DFT-HSE06 predicts that MgYIr2In2 (space group P-3m1, No. 164) has a DOS within ~0.2 eV of EF of 0.316 states/eV per atom, a modulus of rigidity (Hill average) of 27.90 GPa, an E_Hill of 76.82 GPa, a second-order elastic constant C11 of 191.0 GPa, a second-order elastic constant C12 of 154.6 GPa and a second-order elastic constant C13 of 64.97 GPa.
DFT-HSE06 gives manganese aluminum (MnAl) (space group Pm-3m, No. 221) (-0.8% biaxial strain in the (110) plane) a DOS within ~0.2 eV of EF of 0.314 states/eV per atom, a near-EF spin polarization of -55.13 %, a maximum spin magnetic moment on a single atom of 3.891 Bohr magnetons and an average in-plane stress (tensile positive) of -2.106 GPa. In the lab, unstrained MnAl (τ, P4/mmm) shows an ordered moment of 1.94 μB (for Mn).
PBEsol+SOC gives CoPt2Sn (space group P4/mmm, No. 123) (remark: not the ground state) a DOS within ~0.2 eV of EF of 0.803 states/eV per atom, a maximum spin magnetic moment on a single atom of 1.055 Bohr magnetons and a maximum magnitude of the site-projected orbital moment of 0.085 Bohr magnetons.
rVV10 gives HfTiSe6 (space group Pm, No. 6) (on the lattice of HfTiS6) a DOS within ~0.2 eV of EF of 0.213 states/eV per atom.